Simulation summary

We ran HISS on the point defect Cd_Hf in monoclinic HfO2 (spin magnetic moments of 2 and 1 μB in charge states +2 and +1, respectively) (remark: the same atoms are lower as another defect; such values missed their lab check) and found that its vertical emission energy if radiative (electron capture at charge +2) is 4.39 eV.